DFT results

Task: estimate the r2SCAN + spin-orbit coupling result for PtSiS (space group Pbca, no. 61).
Answer: spin splitting of the valence band 0.00 meV, linear-in-k valence-band spin-splitting parameter 0.00 eV Å, conduction-band spin splitting 0.00 meV and conduction-band spin-splitting constant α 0.00 eV Å

Task: estimate the r2SCAN + spin-orbit coupling result for K3Cu3Nb2S8 (space group C2/c, no. 15).
Answer: spin splitting of the valence band 0.00 meV, linear-in-k valence-band spin-splitting parameter 0.00 eV Å, conduction-band spin splitting 0.00 meV and conduction-band spin-splitting constant α 0.00 eV Å

Task: estimate the r2SCAN + spin-orbit coupling result for Ti3O3N2 (space group Cmc21, no. 36).
Answer: spin splitting of the valence band 0.00 meV and conduction-band spin splitting 2 meV

Q: What does r2SCAN + spin-orbit coupling give for P4N4Cl8 (K form)?
A: The spin splitting of the valence band is 0.00 meV, the linear-in-k valence-band spin-splitting parameter is 0.00 eV Å, the conduction-band spin splitting is 0.00 meV and the conduction-band spin-splitting constant α is 0.00 eV Å.

Task: estimate the r2SCAN + spin-orbit coupling result for AuSc3O6 (space group P-1).
Answer: spin splitting of the valence band 0.00 meV, linear-in-k valence-band spin-splitting parameter 0.00 eV Å, conduction-band spin splitting 0.00 meV and conduction-band spin-splitting constant α 0.00 eV Å

Q: What does r2SCAN + spin-orbit coupling give for calcium ferrite-type MgAl2O4 (space group Pnma)?
A: The spin splitting of the valence band is 0.00 meV, the linear-in-k valence-band spin-splitting parameter is 0.00 eV Å, the conduction-band spin splitting is 0.00 meV and the conduction-band spin-splitting constant α is 0.00 eV Å.

Q: What does r2SCAN + spin-orbit coupling give for Ca2VO4Br (space group Pbcm, no. 57)?
A: The spin splitting of the valence band is 0.00 meV, the linear-in-k valence-band spin-splitting parameter is 0.00 eV Å, the conduction-band spin splitting is 0.00 meV and the conduction-band spin-splitting constant α is 0.00 eV Å.

Task: estimate the r2SCAN + spin-orbit coupling result for lutetium metaphosphate (space group Cc, no. 9).
Answer: spin splitting of the valence band 13 meV, linear-in-k valence-band spin-splitting parameter 0.09 eV Å and conduction-band spin splitting 0.00 meV